Simulation summary

Crystal	Symmetry	System	Theory	Result
alpha-Al2O3	#167	C_O–F_O pair, spin-1/2 center with charge 0 and roughly C1 symmetry	DD-PBE0 on HSE06 geometries	total spin-up minus spin-down population of the Al atoms 0.11 electrons; total spin-up minus spin-down population of the C atoms 0.74 electrons; total spin-up minus spin-down population of the F atoms 0.00 electrons; total spin-up minus spin-down population of the O atoms 0.15 electrons
wurtzite AlN	P63mc	B on Al's site next to C on N's site, charge 0, spin 1/2, about C1 symmetry	PBEsol on HSE06 geometries	total spin-up minus spin-down population of the Al atoms 0.15 electrons; total spin-up minus spin-down population of the B atoms 0.00 electrons; total spin-up minus spin-down population of the C atoms 0.55 electrons; total spin-up minus spin-down population of the N atoms 0.31 electrons